Simulation summary

| compound | symmetry | system | method | remark | result |
|---|---|---|---|---|---|
| Ti-doped 2H-WSe2 monolayer (free-standing) with Ti replacing W and a neighbouring adsorbed H atom | - | - | HSE06 | the same atoms are lower as another defect; a lower bound, as the guest's own compounds aren't counted; not checked against measurements | formation energy in the neutral charge state (W-rich limit, μ_Ti from hcp Ti, μ_H from H2 gas) -0.15 eV; formation energy in the neutral charge state (Se-rich limit, μ_Ti from hcp Ti, μ_H from H2 gas) -2.10 eV |
| Si–H bond scission by OH⁻(aq) in the Si(OSiH3)(SiH3)2–H cluster representing the native oxide of Si | - | 3 additional explicit H₂O, etchant at 1 mol L⁻¹, associative reaction path | ωB97M-V/SMD//B3LYP-D4 | this method missed its lab check; rough, as its top isn't a saddle | largest free energy barrier at 25 °C measured from the reactants or any preceding minimum 36.5 kJ mol⁻¹; log10 of the Eyring rate constant per bond (s⁻¹) at 25 °C and 1 M etchant 6.4 |
| amorphous HfO2 with 6.7 OH/nm² | - | reaction O-H* + Ta(NMe2)5 → O-Ta(NMe2)4* + HNMe2 (first ligand exchange), 1.19 nm² surface cell | rev-vdW-DF2//r²SCAN+rVV10 | r2SCAN+rVV10 missed its lab check on barriers; a barrierless path may exist; one patch of a glass that a learned potential made | ETS relative to separated reactants -0.81 eV; energy barrier of the reverse surface reaction, from adsorbed products 0.54 eV; maximum uphill energy along the full pathway through desorption, from any state to any later one 0.27 eV |
| amorphous InGaZnO4 (cooled at 270 K/ps) | - | Ga atom (neighbours O at 1.82, 1.82, 1.84 and 1.91 Å; nearest metal Zn at 2.99 Å; 4.48 Å from the defect) at an O vacancy (charge +1; the missing O was bonded to 1 In and 3 Zn; nearest metals In at 1.8 Å, Zn at 2.2 Å, Zn at 2.4 Å, Zn at 2.5 Å and Ga at 3.5 Å) | r²SCAN | not checked against measurements; a learned potential made the glass; it may ionize in a larger cell; this method's Ga and In couplings were 30 to 70% too small in two measured radicals; the isotropic part lacks core polarization; this form is never the stable one in HSE06 | ⁶⁹Ga isotropic hyperfine coupling constant 127 MHz; ⁶⁹Ga hyperfine tensor principal component with the smallest absolute value 123 MHz; ⁶⁹Ga hyperfine tensor eigenvalue of second-largest magnitude 123 MHz; largest-magnitude principal value of the ⁶⁹Ga hyperfine tensor 135 MHz |
| β-silicon nitride | - | B-vacancy pair (BSi–VN), charge -1, spin 1/2, on the N site with 3 Si at a mean 1.73 Å, about Cs symmetry, nucleus: N with 3 Si at 1.71 to 1.80 Å, 1.8 Å from the atom with the most spin, mean of 2 alike | DD-PBE0 on HSE06 geometries | this charge is never the stable one | isotropic part of the nitrogen-14 hyperfine tensor 22.8 MHz; ¹⁴N anisotropic hyperfine constant b (A∥ = a + 2b) 1.38 MHz; ¹⁴N nuclear quadrupole coupling constant -2.25 MHz; spin-up minus spin-down electron count in the atom's Voronoi cell 0.035 electrons |
| hydroxylated MgO(111) at a bridging OH density of 13.1 nm⁻² | - | reaction O-H* + HfCl4 → O-HfCl3* + HCl (first ligand exchange), 0.91 nm² surface cell | transition-state theory on rev-vdW-DF2//r²SCAN+rVV10 | r2SCAN+rVV10 missed its lab check on barriers | log10 k_ads→TS (k in s⁻¹) at 100 °C 8.9; log10 k_ads→TS (k in s⁻¹) at 200 °C 9.8; log10 k_ads→TS (k in s⁻¹) at 300 °C 10.4; log10 k_ads→TS (k in s⁻¹) at 400 °C 10.8 |
| Al(C2H5)3 + HI → Al(C2H5)2I + C2H6 (gas-phase protonolysis) | - | - | transition-state theory with Eckart tunneling on r²SCAN-D4//ωB97X-D3(BJ) | the same calculation in ωB97M-V missed its lab check on rates; overstated, as the saddle lies below the reactants | log₁₀[k∞(100 °C)/(cm³ molec⁻¹ s⁻¹)] -11.1; log₁₀[k∞(200 °C)/(cm³ molec⁻¹ s⁻¹)] -11.6; log₁₀[k∞(300 °C)/(cm³ molec⁻¹ s⁻¹)] -11.9; log₁₀[k∞(400 °C)/(cm³ molec⁻¹ s⁻¹)] -12.0 |
| SiHI2* → SiHI* + I* step on ruthenium/silicon-terminated CsCl-type RuSi(110) | - | - | harmonic transition-state theory on r²SCAN+rVV10//rev-vdW-DF2 | the same calculation in rev-vdW-DF2 missed its lab check on barriers | log10 of the forward rate coefficient in s⁻¹ at 200 °C 8.8; log10 of the forward rate coefficient in s⁻¹ at 300 °C 9.5; log10 of the forward rate coefficient in s⁻¹ at 400 °C 10.0; log10(k_rev/s⁻¹) at 300 °C, per site at unit coverages 9.9 |
| NiSi(111) slab, Ni/Si-terminated, with adsorbed atomic F | - | - | r²SCAN+rVV10//rev-vdW-DF2 | the same calculation in rev-vdW-DF2 missed its lab check on binding energies | ΔG_ads (harmonic approximation, 200 °C, 10 Pa) -4.61 eV; ΔG_ads (harmonic approximation, 300 °C, 10 Pa) -4.40 eV; ΔG_ads (harmonic approximation, 400 °C, 10 Pa) -4.19 eV |
| amorphous Al2O3 with 7.2 OH/nm² | - | reaction O-H* + SiH3Me → O-SiH2Me* + H2 (SiH3Me = methylsilane), 1.11 nm² supercell | optB88-vdW//r²SCAN+rVV10 | not checked against measurements; one patch of a glass that a learned potential made; other bonds change too; the slab has a lower form | energy change of reaction from isolated reactants to adsorbed products -0.86 eV; reaction energy between isolated reactants and isolated products -0.72 eV; desorption energy of the gaseous by-product 0.14 eV |
| diamond cubic Si | Fd-3m | Zn on Si's site, charge -1, spin 1/2, about Cs symmetry, nucleus: Si with 4 Si at 2.36 to 2.37 Å, 3.81 Å from the atom with the most spin, mean of 2 alike | PBEsol on HSE06 geometries | the isotropic part lacks core polarization | Si-29 contact hyperfine constant -13.2 MHz; ²⁹Si dipolar hyperfine coupling T (A∥ = a_iso + 2T) -4.13 MHz |
| monoclinic (P21/c) HfO2 with Zr on 75% of the cation sites | - | stress-free, one quasi-random Zr24Hf8O64 cell | r²SCAN+rVV10 | - | average low-frequency dielectric constant at constant strain 19.1; smallest principal static relative permittivity, strain-clamped 15.6; ε2^S (static, ε1^S ≤ ε2^S ≤ ε3^S, principal values) 20.0; largest principal static dielectric constant at fixed strain 21.8 |
| carbon–tin neutral-atom pair in isolation | - | lowest-energy spin-unrestricted solution found | scalar-relativistic Hartree-Fock | unlike r2SCAN's | N↑ − N↓ at 1.5 Å separation 2 |
| I1 stacking fault on (0 0 0 1) with displacement vector 1/6[2 0 -2 3] in hcp Ru | - | - | RPBE | not checked against measurements | stacking fault energy 0.319 J/m² |
| Ga dangling bond back-bonded to three N atoms near the interface of Si3N4 on the polar faces of Al0.25Ga0.75N | - | 0.6 Å into the Al0.25Ga0.75N from interface 1, the metal face, (0001), of Al0.25Ga0.75N against Si3N4, Fermi level at the VBM of Al0.25Ga0.75N, against H2 molecules | HSE06 | one site in one model; not checked against measurements | formation energy of the defect in charge state +1 relative to the same site passivated by hydrogen -1.67 eV; formation energy of the defect in charge state 0 relative to the same site passivated by hydrogen 1.22 eV |
| breakdown of CCHCC already adsorbed on rhodium (211) into CCHC* and adsorbed C | - | - | optB88-vdW//rev-vdW-DF2 | the same calculation in rev-vdW-DF2 missed its lab check | forward activation barrier from the adsorbed reactant 0.94 eV |
| monoclinic (P21/c) ZrO2 with Ta on 6.25% of cation sites and N on 3.12% of anion sites | - | fully relaxed Zr30Ta2O62N2 supercell, one special quasi-random structure | PBEsol | not checked against measurements | shortest pseudocubic lattice parameter 5.120 angstrom; middle pseudocubic lattice parameter 5.195 angstrom; longest edge of the pseudocubic cell 5.298 angstrom |
| reaction Al(acac)(CH3)* → Al(acac)* + CH3* on Al-terminated RuAl(100) | - | acac: acetylacetonate | optB88-vdW//rev-vdW-DF2 | this method puts whole depositions too far uphill | surface reaction energy ΔE, each adsorbate in its own cell 0.73 eV |
| amorphous In-Zn oxide (In:Zn = 1:3) | - | O atom (bonded to 1 In and 3 Zn; to 4 Zn without the defect; 3.71 Å from the defect) at an O vacancy holding one H (charge -1; as H on metal; the missing O was bonded to 1 In and 3 Zn; nearest metals Zn at 1.5 Å, Zn at 1.8 Å, In at 2.0 Å, Zn at 2.5 Å and Zn at 3.1 Å) | LAK on r²SCAN geometries | such values missed their lab check; a learned potential made the glass; it may ionize in a larger cell; metals trap two of the electrons, and in HSE06 such forms are almost never as stable as charge +1 | ¹⁷O quadrupolar coupling constant C_Q 3.22 MHz |
| a bilayer of α-In2Se3 (fourfold side up) on α-In2Se3 (fourfold side down) sliding from AbBcA BcAaB to AbBcA CaBbC stacking | - | sites lettered from the bottom, anions in capitals | optB86b-vdW | not checked against measurements; sensitive to the choice of valence shells | interlayer binding energy (in AbBcA BcAaB stacking) 20.79 meV/Å²; peak interlayer shear stress (out of AbBcA BcAaB stacking) 454 MPa |
| N dangling bond (backed by two Si) near the interface of Si2N2O on Si(001) | - | 0.9 Å into the amorphous Si2N2O from interface 1, total charge +1, reaction: N-H + H in a bond of the channel → bare N + H2 | HSE06 | one path at one site in one model; the atom ends bonded to another, not bare; a route with other bond changes is lower; an end point may not be fully relaxed; more than one step, with one saddle converged; not checked against measurements | energy of the transition state relative to the final state 1.11 eV |
| slab model of the monoclinic ZrO2 (011) surface (P21/c, free-standing, 8 cation layers) | - | pristine surfaces, ε_biaxial = -3% | r²SCAN+rVV10 | not checked against measurements | average Bader charge per cation in cation layer 1 from each surface, both sides averaged 2.58 e; average Bader charge per cation in cation layer 2 from each surface, both sides averaged 2.63 e; average Bader charge per cation in cation layer 3 from each surface, both sides averaged 2.67 e; average Bader charge per cation in cation layer 4 from each surface, both sides averaged 2.66 e |
| wurtzite ZnO | P63mc | Ga on Zn's site next to Li on Zn's site, charge 0, atom: Li with 4 O at 1.95 to 2.06 Å, part of the defect | r²SCAN ΔSCF | such values missed their lab check, which had only other elements | Li 1s core-level binding energy shift relative to substitutional Li on the Zn site in charge state -1 0.53 eV; initial-state term of ΔEB(Li 1s) (reference: Li on the Zn site, defect charge -1) 0.51 eV; final-state screening term in ΔEB(Li 1s) relative to Li_Zn(q = -1) 0.02 eV |
| free-standing (101) slab of tetragonal (P42/nmc) Hf0.5Zr0.5O2 with 5 cation layers | - | indices for lattice parameters 3.6, 3.6 and 5.2 Å, cation planes alternately Hf and Zr, ε_biaxial = +1.5%, pristine surfaces | one-shot HSE06 on r²SCAN+rVV10 orbitals and geometries | not checked against measurements; it may have no barrier to the lower form; only metastable; the k-mesh can miss a band edge | ionization energy (IE) of the surface toward which the polarization points 7.77 eV; ionization potential of the negatively polarized surface 7.84 eV; EA of the positively polarized surface 2.21 eV; P− surface electron affinity 2.28 eV; calculated energy gap (counting any surface states) 5.57 eV |